Simulation summary

crystal & functional & remark & thermochemical threshold E$_{th}$(0 K) [eV] \\
\hline
reaction CHCl$_{2}$Br(g) + e⁻ → CHClBr⁺(g) + Cl⁻(g) + e⁻ & CCSD(T)//ωB97X-D3(BJ) & not checked against measurements & 7.79 \\
gas-phase dissociative ionization e⁻ + GeH3(iPr) → GeH2(iPr) + H⁺ + 2 e⁻ & ωB97M-V//ωB97X-D3(BJ) & not checked against measurements & 17.02 \\
reaction CoOI(g) + e⁻ → CoI⁺(g) + O⁻(g) + e⁻ & ωB97M-V//ωB97X-D3(BJ) & not checked against measurements; unsure, as CCSD(T) disagrees & 10.68 \\
electron-impact ion-pair formation from gas-phase InCl$_{2}$(NH$_{3}$) producing InCl$_{2}$⁻ and NH$_{3}$⁺ & ωB97M-V//ωB97X-D3(BJ) & not checked against measurements & 7.71 \\
the gas-phase dissociative electron attachment e⁻ + WF3Cl3 → WF3Cl2 + Cl⁻ & r2SCAN-D4//ωB97X-D3(BJ) & not checked against measurements & -0.55 \\
the gas-phase dissociative ionization e⁻ + GeH3 → GeH2⁺ (as loosely held pieces) + H + 2 e⁻ & r2SCAN-D4//ωB97X-D3(BJ) & not checked against measurements & 11.51 \\
gas-phase dissociative ionization e⁻ + Ru(CO)3(NMe3) → Ru(CO)2(NMe3) + CO⁺ + 2 e⁻ & ωB97M-V//ωB97X-D3(BJ) & not checked against measurements & 15.75 \\
gas-phase dissociative electron attachment e⁻ + InMe2(OAc) → InMe2 + OAc⁻ & r2SCAN-D4//ωB97X-D3(BJ) & not checked against measurements & 1.36 \\